First-principles data

When TiRuTeO7 [P-1] is calculated with r2SCAN+rVV10, the ΔHf is -1.8 eV/atom.